Simulation summary

A Zn atom (neighbours O at 1.94, 1.96 and 2.08 Å; H at 1.58 Å; nearest metal Zn at 3.02 Å; 1.58 Å from the defect) at interstitial H (charge -1; as H on metal; nearest metals Zn at 1.6 Å, Zn at 1.7 Å, Zn at 3.0 Å, Ga at 3.1 Å and Zn at 3.2 Å) in InGaZnO4 in the amorphous phase was studied in LAK on r2SCAN geometries (remark: such values missed their lab check; a learned potential made the glass; usually not the lowest form at this charge), where its ⁶⁷Zn quadrupole coupling C_Q (eQV_zz/h) equals -19.8 MHz and its EFG asymmetry parameter η equals 0.60.

Within r2SCAN, a Zn atom (bonded to 4 O; 2.48 Å from the defect) at an O vacancy (charge +2; the missing O was bonded to 1 Ga and 2 Zn; nearest metals Zn at 1.9 Å, Ga at 2.4 Å, Zn at 2.5 Å, Ga at 2.8 Å and Zn at 3.6 Å) in amorphous 1:3:6 indium-gallium-zinc oxide (remark: such values missed their lab check; a learned potential made the glass) is found to have a ⁶⁷Zn quadrupole coupling C_Q (eQV_zz/h) of -40.9 MHz and an EFG asymmetry parameter η of 0.37.

Within HSE06 on r2SCAN geometries, a Zn atom (bonded to 5 O at 1.88 to 2.32 Å) in amorphous 1:2:1 indium-gallium-zinc oxide (pristine, quenched model 2) (remark: such values missed their lab check; a learned potential made the glass) is found to have a ⁶⁷Zn quadrupole coupling C_Q (eQV_zz/h) of -24.3 MHz.

Within LAK on r2SCAN geometries, a Zn atom (bonded to 4 O; 2.90 Å from the defect) at interstitial H (charge -1; as H on metal; nearest metals Zn at 1.7 Å, In at 2.0 Å, Ga at 2.9 Å, Zn at 2.9 Å and Zn at 3.2 Å) in amorphous 3:1:2 indium-gallium-zinc oxide (remark: such values missed their lab check; a learned potential made the glass; usually not the lowest form at this charge) is found to have a ⁶⁷Zn quadrupole coupling C_Q (eQV_zz/h) of -20.0 MHz.